With hybrid DFT (HSE06), we obtain for LiTiTe2 (P-3m1) (remark: doubtful) a theoretical bandgap energy of 0.91 eV.
With hybrid DFT (HSE06), we obtain for CdZn3Se2Te2 (Cm) a unit cell dimension a of 15.79 Å, a length of lattice vector b of 4.260 Å, a cell length c of 7.395 Å, a calculated density of 5.447 g/cc, an avg. NN distance rNN of 2.540 Å and a β (conventional cell) of 117.8 °.